gas-phase ion-pair process e⁻ + BH(NH2) → BH⁺ + NH2⁻ + e⁻ by ωB97M-V//ωB97X-D3(BJ) (remark: not checked against measurements) => thermochemical threshold energy at 0 K 14.08 eV